{"compound": "In2GaAl5N8 (indium gallium aluminum nitride)", "space_group": "Cm, monoclinic", "method": "TASK", "calculated maximum bandgap in the neighbourhood of the Fermi energy [eV]": 3.033, "calculated energy gap between occupied and unoccupied states [eV]": 3.033}
{"compound": "Hf-Fe-Ni compound Hf6FeNi", "space_group": "I4/mmm, tetragonal", "system": "(100) facet, film 8.9 angstroms in thickness", "method": "hybrid DFT (HSE06)", "N(E) within ~0.2 eV of EF [states/eV per atom]": 0.736}
{"compound": "Nb2CoSi2 (niobium cobalt silicide)", "space_group": "C2/m, monoclinic", "system": "(001) facet, film 15.9 angstroms in thickness", "method": "DFT (r2SCAN)", "average nearest-neighbor distance ⟨dNN⟩ [Å]": 2.375, "extent of the slab's atomic coordinates along the surface normal [Å]": 14.24, "minimum interatomic distance [Å]": 2.186}
{"compound": "ZnWO4", "space_group": "P2/c", "system": "La substituting for W, 1 in 4", "method": "hybrid DFT (HSE06)", "remark": "doubtful", "calculated maximum bandgap in the neighbourhood of the Fermi energy [eV]": 1.805}